First-principles data

Ca/Zr co-substituted AlN in the layered hexagonal phase, kept flat, with cation-site fractions of 16.7% and 16.7%, respectively (pinned to the wurtzite polymorph's (0001) surface mesh, biaxial in-plane strain of +1%, cation disorder from a single Al<sub>32</sub>Ca<sub>8</sub>Zr<sub>8</sub>N<sub>48</sub> SQS) was studied in r²SCAN+rVV10, where its effective coordination number of Al equals 3.5, its mean bond length of Al equals 1.880 Å, its effective coordination number of Ca equals 4.6, its mean bond length of Ca equals 2.224 Å, its effective coordination number of Zr equals 4.3 and its mean bond length of Zr equals 2.071 Å.
P21/c Hf<sub>0.25</sub>Zr<sub>0.75</sub>O<sub>2</sub> with 12.5% of the cations replaced by Al, charge-balanced by O vacancies at 3.12% site concentration (stress-free, Zr<sub>21</sub>Hf<sub>7</sub>Al<sub>4</sub>O<sub>62</sub> SQS supercell, one configuration) was studied in r²SCAN+rVV10, where its effective coordination number of Al equals 5.4, its mean bond length of Al equals 1.927 Å, its effective coordination number of Zr equals 6.5, its mean bond length of Zr equals 2.128 Å, its effective coordination number of Hf equals 6.4 and its mean bond length of Hf equals 2.115 Å.